Simulation summary

According to DFT (PBEsol), Ru2FeNiAl4 (P4mm, No. 99) has a magnetic moment per atom of 0.1 Bohr magnetons per atom.
According to r2SCAN meta-GGA, SmIr3B (Pm-3m, No. 221) (+1.5% biaxial strain in the (001) plane, other dimensions held) has a magnetic moment per atom of 1.0 Bohr magnetons per atom.
According to rVV10, manganese monotelluride (P4/nmm, No. 129) (on the lattice of CoTe) has a magnetic moment per atom of 0.8 Bohr magnetons per atom.
According to DFT (PBEsol), NbFe2 (Fd-3m, No. 227) has a magnetic moment per atom of 0.5 Bohr magnetons per atom.
At the r2SCAN+rVV10 level, VMo2PtSe8 (P2/m, No. 10) shows a magnetic moment per atom of 0.1 Bohr magnetons per atom.
According to HSE06 hybrid DFT, Zr3Co3Zn2Hg (Amm2, No. 38) (-3% biaxial strain in the (001) plane) has a magnetic moment per atom of 0.4 Bohr magnetons per atom.
According to SOGGA11, Co2NiCu3Sn2 (Pm, No. 6) (-0.5% uniaxial strain along [001]) has a magnetic moment per atom of 0.2 Bohr magnetons per atom.
According to HLE17, chromium thiochloride (P3m1, No. 156) (at 4 GPa) has a magnetic moment per atom of 1.0 Bohr magnetons per atom.
According to DFT (PBEsol), HfFe5 (F-43m, No. 216) (+1% biaxial strain in the (001) plane) has a magnetic moment per atom of 1.7 Bohr magnetons per atom.
At the BLYP level, Fe2CoMn3 (P2/m, No. 10) (at 8 GPa) shows a magnetic moment per atom of 0.0 Bohr magnetons per atom.
According to HSE06 hybrid DFT, KIn2TiCl6 (R3, No. 146) has a magnetic moment per atom of 0.1 Bohr magnetons per atom.
At the HSE06 hybrid DFT level, CeAuOS (Cmme, No. 67) shows a magnetic moment per atom of 0.2 Bohr magnetons per atom.
According to DFT-LDA, MnPd11 (Immm, No. 71) (spins ferromagnetic) has a magnetic moment per atom of 0.4 Bohr magnetons per atom.
According to rMS-RPBEl, MgLa3Ce3Sn (P-4m2, No. 115) has a magnetic moment per atom of 0.5 Bohr magnetons per atom.
According to mBEEF, Nb3Co3Ge2Si (P-62m, No. 189) (on the lattice of Nb3Ru3Ge2Si) has a magnetic moment per atom of 0.6 Bohr magnetons per atom.
At the HSE06 hybrid DFT level, Fe4CoNi15 (P4/mmm, No. 123) (-3% uniaxial strain along [110], other dimensions held) shows a magnetic moment per atom of 1.4 Bohr magnetons per atom.